Ba4Si2Te5Se3 in P1 was studied in r2SCAN meta-GGA, where its refractive index for light polarized at θ = 69° from z and φ = −61° from x equals 2.404, its refractive index for light polarized at θ = 80° from z and φ = −155° from x equals 2.443 and its refractive index for light polarized at θ = 23° from z and φ = 92° from x equals 2.484. Cd2MgTe3 in Cc was studied in r2SCAN and r2SCAN+rVV10 (remark: signs depend on the cell's orientation), where its electro-optic tensor element r51 equals -2.45 pm/V, its electro-optic tensor element r13 equals -2.39 pm/V, its electro-optic tensor element r31 equals -0.07 pm/V and its electro-optic tensor element r53 equals 0.02 pm/V.